First-principles data

Task: estimate the r²SCAN+rVV10 result for Tb(OH)2Cl (P21/m).
Answer: mean phonon frequency (Tb) 132 cm-1, mean phonon frequency (O) 433 cm-1, mean phonon frequency (H) 1640 cm-1 and mean phonon frequency (Cl) 168 cm-1

Q: What does DFT-r2SCAN give for ordered TiGe0.75Si0.25 (P21/m)?
A: The mean phonon frequency (Ti) is 234 cm-1, the mean phonon frequency (Ge) is 195 cm-1 and the mean phonon frequency (Si) is 325 cm-1.

Task: estimate the DFT-r2SCAN result for SrGa4O7 (C2/c).
Answer: mean phonon frequency (Sr) 135 cm-1, mean phonon frequency (Ga) 253 cm-1 and mean phonon frequency (O) 461 cm-1

Task: estimate the DFT-r2SCAN result for Mg2Si2AsP3 (C2).
Answer: mean phonon frequency (Mg) 244 cm-1, mean phonon frequency (Si) 349 cm-1, mean phonon frequency (As) 171 cm-1 and mean phonon frequency (P) 291 cm-1

Task: estimate the r²SCAN+rVV10 result for AlSbSe4 (C2/m).
Answer: mean phonon frequency 156 cm-1, Debye temperature of the mean phonon frequency 299 K, widest phonon gap 0 cm-1, zero point energy 29.0 meV/atom and isochoric specific heat at 298 K 0.305 J/(g K)

Q: What does DFT-r2SCAN give for Y2Zr2O7 pyrochlore?
A: The mean phonon frequency (Y) is 143 cm-1, the mean phonon frequency (Zr) is 223 cm-1 and the mean phonon frequency (O) is 408 cm-1.

Q: What does DFT-r2SCAN give for Cu2CdSiSe2S2 (C2)?
A: The mean phonon frequency (Cu) is 112 cm-1, the mean phonon frequency (Cd) is 96 cm-1, the mean phonon frequency (Si) is 363 cm-1, the mean phonon frequency (Se) is 161 cm-1 and the mean phonon frequency (S) is 274 cm-1.

Q: What does DFT-r2SCAN give for Li5GaS4 (P21/m)?
A: The mean phonon frequency (Li) is 294 cm-1, the mean phonon frequency (Ga) is 184 cm-1 and the mean phonon frequency (S) is 223 cm-1.

Task: estimate the r²SCAN+U result for quadruple perovskite PrCu3Fe4O12.
Answer: mean phonon frequency (Pr) 137 cm-1, mean phonon frequency (Cu) 269 cm-1, mean phonon frequency (Fe) 247 cm-1 and mean phonon frequency (O) 442 cm-1

Task: estimate the r²SCAN+rVV10 result for Sn(NH2)2F2 (C2/m).
Answer: mean phonon frequency (Sn) 188 cm-1, mean phonon frequency (N) 610 cm-1, mean phonon frequency (H) 1714 cm-1 and mean phonon frequency (F) 259 cm-1

Q: What does DFT-r2SCAN give for Ag3PdSc3O8 (C2/m)?
A: The mean phonon frequency (Ag) is 105 cm-1, the mean phonon frequency (Pd) is 248 cm-1, the mean phonon frequency (Sc) is 271 cm-1 and the mean phonon frequency (O) is 443 cm-1.

Task: estimate the DFT-r2SCAN result for LaScS3 (Pnma).
Answer: mean phonon frequency (La) 100 cm-1, mean phonon frequency (Sc) 216 cm-1 and mean phonon frequency (S) 222 cm-1